Simulation summary

DFT-LDA run on h-ZrRuP [P-62m] (remark: doubtful: the average over energy may be far from the value at the Fermi level itself, and can even change the other way) finished: N(E) within ~0.2 eV of EF = 0.649 states/eV per atom
rVV10 run on Ge2Sn3C3 [Pm] finished: N(E) within ~0.2 eV of EF = 0.061 states/eV per atom
DFT (PBEsol) run on CoIrGe2 [P21], +1.6% uniaxial strain along [001], other dimensions held finished: N(E) within ~0.2 eV of EF = 0.391 states/eV per atom
revTPSS run on Re2Cr5 [I4/mmm] finished: N(E) within ~0.2 eV of EF = 0.926 states/eV per atom
vdW-DF3-opt2 run on KRbCs4As2 [P-6m2], constrained to the Cs4RbKSb2 lattice finished: N(E) within ~0.2 eV of EF = 0.821 states/eV per atom
r²SCAN-L run on Cr3W [Immm] finished: N(E) within ~0.2 eV of EF = 0.682 states/eV per atom, mean Fermi speed = 4.742 10⁵ m/s
r2SCAN meta-GGA run on Co2Cu5Al [R-3m], -1.5% uniaxial strain along [0001] finished: N(E) within ~0.2 eV of EF = 0.458 states/eV per atom, spin polarization around the Fermi energy = -37.65 %, maximum site-projected spin moment = 1.921 μ_B
TPSS run on Ti3Co3GeSi2 [P-6], -1.5% uniaxial strain along [0001] finished: N(E) within ~0.2 eV of EF = 0.813 states/eV per atom